Crystal  System  Functional  Remark  Rh 3d5/2 core-level binding energy relative to E_F (calibrated against one experimental peak) [eV]  Rh 3d5/2 CLS relative to the substrate component [eV]  ΔBE_initial(Rh 3d5/2) vs. substrate peak [eV]  Relaxation contribution to the Rh 3d5/2 chemical shift with respect to the substrate peak [eV]
adsorbate-free Rh (111) facet  surface Rh atom (bonded to 9 Rh, and to 2 C of the adsorbate; 0.2 Å above the adsorbate-free surface's top heavy atom) beside intact adsorbed Pt(MeCp)Me3, surface coverage 1.01 nm⁻²  r2SCAN ΔSCF on r2SCAN+rVV10 geometries  its lab check passed, but had no case like this; partly dissociated, with a bond stretched by over 18%  307.25  0.03  -0.24  0.27